{"compound": "a 5-atom W cluster on Ta(110)", "system": "unreacted with the surface", "method": "RPBE", "remark": "the same calculation in r2SCAN+rVV10 missed its lab check", "energy of the heaped or upright form less the flat-lying form [eV]": 1.35}
{"compound": "2-atom Ir nanocluster on adsorbate-free beta-Si3N4(0001)", "system": "not reacted with the substrate", "method": "r2SCAN+rVV10", "remark": "this method missed its lab check; the surface is metastable, as it has a lower form", "energy of the heaped or upright form less the flat-lying form [eV]": 4.05}
{"compound": "monolayer WSe2 with an adsorbed Ti_4 cluster", "system": "not reacted with the substrate", "method": "PBEsol", "remark": "the same calculation in r2SCAN+rVV10 missed its lab check", "energy of the heaped or upright form less the flat-lying form [eV]": -0.47}
{"compound": "W4 adsorbed on NH2-terminated α-cristobalite SiO2(101) with 4.9 groups per nm²", "system": "not reacted with the substrate", "method": "PBEsol", "remark": "the same calculation in r2SCAN+rVV10 missed its lab check; may include a change of the surface itself; rests on an intact structure that is metastable against reacting with the surface; the surface is metastable, as it has a lower form; the flat form isn't level", "energy of the heaped or upright form less the flat-lying form [eV]": 0.72}
{"compound": "Fe_5 cluster on the clean Ti-terminated TiN(111) surface", "system": "not reacted with the substrate", "method": "r2SCAN+rVV10", "remark": "this method missed its lab check; the slab's magnetism may be an artefact; its magnetic state differs between methods", "energy of the heaped or upright form less the flat-lying form [eV]": 1.09}
{"compound": "a 2-atom Cu cluster on bare RuO2(110)", "system": "unreacted with the surface", "method": "r2SCAN+rVV10", "remark": "this method missed its lab check; the slab's magnetism may be an artefact", "energy of the heaped or upright form less the flat-lying form [eV]": 2.13}
{"compound": "3-atom cobalt cluster on oxygen-covered Ru(0001) (1/4 monolayer, hcp hollows, 2×2)", "system": "not reacted with the substrate", "method": "r2SCAN+rVV10", "remark": "this method missed its lab check; the program warned about an electronic state; the slab's magnetism may be an artefact", "energy of the heaped or upright form less the flat-lying form [eV]": 1.80}
{"compound": "cluster of 6 Au atoms on pristine, unpassivated wurtzite ZnO(10-10)", "system": "not reacted with the substrate", "method": "PBEsol", "remark": "the same calculation in r2SCAN+rVV10 missed its lab check; a larger cell may hold a lower, longer shape", "energy of the heaped or upright form less the flat-lying form [eV]": -0.28}